Na2IrAgH6 (space group P-3m1) was studied in DFT (r2SCAN), where its hole effective mass m_h* in the (001) plane equals 2.2 m_0 and its c-axis hole effective mass equals 0.88 m_0.
Within r2SCAN+rVV10, Ba₂K₄GeP₄ (space group Cc) is found to have a volume per atom of 30.9 Å3/atom.